Calculated properties

Q: What does r²SCAN give for LuSc22MoSe24S24 (P1)?
A: The theoretical VBM–CBM gap is 1.15 eV.

Task: estimate the HSE06 result for AgHfSbSe4 (P4122).
Answer: theoretical VBM–CBM gap 1.48 eV